First-principles data

Within r²SCAN+rVV10 with HSE06 band edges, Pt(111) in contact with ZnWO$_{4}$(010) is found to have an electron barrier height of 1.32 eV.
Within r²SCAN+rVV10 with HSE06 band edges, a NiSi(001)/Ba$_{3}$P$_{4}$(010) stack, lattice match 2 (remark: this method failed a lab check: a barrier's change between two metals on one substrate) is found to have an electron barrier height of 0.407 eV and a hole barrier height of 0.663 eV.
Within r²SCAN+rVV10 with HSE06 band edges, a cubic TaN(100)/ScN(100) stack, lattice match 2 (remark: this method failed a lab check: a barrier's change between two metals on one substrate) is found to have an electron barrier height of -0.180 eV and a hole barrier height of 1.10 eV.
Within r²SCAN with HSE06 band edges, InP(001) covered by TiGe$_{2}$ (remark: this method failed a lab check: a barrier's change between two contacts on one III–V crystal; this method failed a lab check: a barrier's change between two nitrides or other such compounds on Si or Ge) is found to have an electron barrier height of 0.314 eV and a hole barrier height of 1.02 eV.
Within r²SCAN+rVV10 with HSE06 band edges, P4/mmm TiAl(101) on Pca21 ZrO2(210) (remark: this method failed a lab check: a barrier's change between two metals on one substrate) is found to have an electron barrier height of 1.12 eV and a hole barrier height of 4.38 eV.
Fm-3m Ag(110) on I-42d MgSiAs2(101) was studied in r²SCAN+rVV10 with HSE06 band edges (remark: this method failed a lab check: a barrier's change between two metals on one substrate), where its electron barrier height equals 0.797 eV and its hole barrier height equals 0.960 eV.
Pm-3m HoRh(110) on F-43m AlP(110) was studied in r²SCAN+rVV10 with HSE06 band edges (remark: this method failed a lab check: a barrier's change between two metals on one substrate; 4f levels left out), where its electron barrier height equals 0.442 eV and its hole barrier height equals 1.82 eV.
Within r²SCAN with HSE06 band edges, AlGaAs$_{2}$(110) covered by Ga (remark: this method failed a lab check: a barrier's change between two contacts on one III–V crystal; this method failed a lab check: a barrier's change between two nitrides or other such compounds on Si or Ge) is found to have an electron barrier height of 1.15 eV and a hole barrier height of 0.591 eV.
a TmAu(100)/SiS$_{2}$(010) stack was studied in r²SCAN+rVV10 with HSE06 band edges (remark: this method failed a lab check: a barrier's change between two metals on one substrate; 4f levels left out), where its electron barrier height equals 1.63 eV and its hole barrier height equals 2.25 eV.
Pd(100)/TiS$_{3}$ monolayer was studied in r²SCAN+rVV10 with HSE06 band edges (remark: this method failed a lab check: a barrier's change between two contacts, against spectra), where its electron barrier height equals 0.301 eV and its hole barrier height equals 0.815 eV.
a TiSi$_{2}$(010) [Cmcm]/GaAs(100) stack was studied in r²SCAN+rVV10 with HSE06 band edges (remark: this method failed a lab check: a barrier's change between two metals on one substrate), where its electron barrier height equals 0.982 eV and its hole barrier height equals 0.324 eV. When TiSi2 on GaAs is measured, the Schottky barrier for electrons is 0.76 eV (after RTA, ideality factor 1.09).
Within r²SCAN+rVV10 with HSE06 band edges, Cd(0001) in contact with MgF$_{2}$(110) is found to have an electron barrier height of 2.19 eV.
Within r²SCAN+rVV10 with HSE06 band edges, Bi(0001)/MoSSe monolayer (Se side down) (remark: this method failed a lab check: a barrier's change between two contacts, against spectra) is found to have an electron barrier height of 0.327 eV and a hole barrier height of 1.62 eV.
Within r²SCAN+rVV10 with HSE06 band edges, a Ta(110)/AlGaAs$_{2}$(100) [zincblende (110)] stack (remark: this method failed a lab check: a barrier's change between two metals on one substrate) is found to have an electron barrier height of 0.532 eV and a hole barrier height of 1.22 eV.
a Cr$_{3}$Si(100)/MgSe$_{2}$(100) stack was studied in r²SCAN+rVV10 with HSE06 band edges (remark: this method failed a lab check: a barrier's change between two metals on one substrate), where its electron barrier height equals 1.84 eV and its hole barrier height equals 0.826 eV.
Im-3m Mo(110) on Pca21 HfO2(110), fit 3 was studied in r²SCAN+rVV10 with HSE06 band edges (remark: this method failed a lab check: a barrier's change between two metals on one substrate), where its electron barrier height equals 1.99 eV and its hole barrier height equals 4.05 eV.
Fm-3m NbN(100) on Imm2 SrSi6N8(100) was studied in r²SCAN+rVV10 with HSE06 band edges (remark: this method failed a lab check: a barrier's change between two metals on one substrate), where its electron barrier height equals 2.31 eV and its hole barrier height equals 2.13 eV.
Within r²SCAN+rVV10 with HSE06 band edges, P63/mmc Co(0001) on R-3m KLaO2(0001) (remark: this method failed a lab check: a barrier's change between two metals on one substrate) is found to have an electron barrier height of 4.45 eV and a hole barrier height of 0.679 eV.
In$_{2}$AsP(001) covered by VN was studied in r²SCAN with HSE06 band edges (remark: this method failed a lab check: a barrier's change between two contacts on one III–V crystal; this method failed a lab check: a barrier's change between two nitrides or other such compounds on Si or Ge), where its electron barrier height equals -0.110 eV and its hole barrier height equals 0.861 eV.
Within r²SCAN+rVV10 with HSE06 band edges, P-3m1 Ni2In3(0001) on Pnma BaSi2O5(100) (remark: this method failed a lab check: a barrier's change between two metals on one substrate) is found to have an electron barrier height of 2.53 eV and a hole barrier height of 4.15 eV.
Ir2Si on Si(001) was studied in r²SCAN with HSE06 band edges, where its electron barrier height equals 0.742 eV and its hole barrier height equals 0.377 eV.
Pd(111)/WSSe monolayer (Se side down) was studied in r²SCAN+rVV10 with HSE06 band edges (remark: this method failed a lab check: a barrier's change between two contacts, against spectra), where its electron barrier height equals 1.27 eV and its hole barrier height equals 0.664 eV.
Within r²SCAN+rVV10 with HSE06 band edges, Fm-3m NbN(100) on I4/mmm SnF4(001) (remark: this method failed a lab check: a barrier's change between two metals on one substrate) is found to have an electron barrier height of -0.0245 eV and a hole barrier height of 5.57 eV.
Within r²SCAN with HSE06 band edges, CdS(10$\bar{1}$0) covered by WGe$_{2}$ (remark: this method failed a lab check: a barrier's change between two contacts on one III–V crystal; this method failed a lab check: a barrier's change between two nitrides or other such compounds on Si or Ge) is found to have an electron barrier height of 0.399 eV and a hole barrier height of 1.76 eV.
a hexagonal C(0001)/RbCl(100) stack was studied in r²SCAN+rVV10 with HSE06 band edges (remark: this method failed a lab check: a barrier's change between two metals on one substrate), where its electron barrier height equals 3.72 eV and its hole barrier height equals 2.57 eV.
Within r²SCAN+rVV10 with HSE06 band edges, a Co$_{2}$MnGe(111)/Sc$_{2}$O$_{2}$S(0001) stack (remark: this method failed a lab check: a barrier's change between two metals on one substrate) is found to have an electron barrier height of 0.907 eV and a hole barrier height of 2.34 eV.
Tl(0001) in contact with Zr-terminated CaZrO$_{3}$(010) was studied in r²SCAN+rVV10 with HSE06 band edges, where its electron barrier height equals 1.94 eV.
R-3m PdCoO2(0001) on Pca21 HfO2(210) was studied in r²SCAN+rVV10 with HSE06 band edges (remark: this method failed a lab check: a barrier's change between two metals on one substrate), where its electron barrier height equals 2.48 eV and its hole barrier height equals 3.57 eV.
AlGaAs$_{2}$(110) covered by TiAl was studied in r²SCAN with HSE06 band edges (remark: this method failed a lab check: a barrier's change between two contacts on one III–V crystal; this method failed a lab check: a barrier's change between two nitrides or other such compounds on Si or Ge), where its electron barrier height equals 0.584 eV and its hole barrier height equals 1.15 eV.
Fm-3m Al(110) on Cmcm KCuO2(110) was studied in r²SCAN+rVV10 with HSE06 band edges (remark: this method failed a lab check: a barrier's change between two metals on one substrate), where its electron barrier height equals 0.545 eV and its hole barrier height equals 2.40 eV.
Within r²SCAN+rVV10 with HSE06 band edges, monolayer MoSe2 on Pb(100) (remark: this method failed a lab check: a barrier's change between two contacts, against spectra) is found to have an electron barrier height of 0.512 eV and a hole barrier height of 1.29 eV.
Fm-3m TiN(100) on P21/c Ba2TiO4(001) was studied in r²SCAN+rVV10 with HSE06 band edges (remark: this method failed a lab check: a barrier's change between two metals on one substrate), where its electron barrier height equals 1.83 eV and its hole barrier height equals 3.93 eV.